DFT results

crystal, space group, theory, result
orthorhombic WV2Si6, "C222, #21", DFT-r2SCAN, "sizes of spin moments (with spin-orbit coupling, V) 0.22 μB"
monoclinic PtTeSe, "P21/m, #11", DFT-HSE06, calculated band gap 0.00 eV
Pt2Ag3Au4, C2/m, DFT-r2SCAN, mean interband ε2 from 800 to 2500 nm 36
monoclinic NpRbCsS3, "C2/c, #15", r²SCAN+rVV10, hole mass (at 3° from c) 2.8 m_e; hole mass (along b) 13 m_e; hole mass (at 3° from the normal to the bc plane) 19 m_e